- Si, substitutional Cr atom (Cr_Si), charge -1, spin 3/2, about C3v symmetry, nucleus: Si with 4 Si at 2.33 to 2.36 Å, 4.01 Å from the atom with the most spin, mean of 3 alike: hybrid DFT (HSE06) (remark: the isotropic part lacks core polarization) isotropic ²⁹Si hyperfine coupling a -12.3 MHz, axial ²⁹Si hyperfine coupling b (A∥ = a + 2b) -0.99 MHz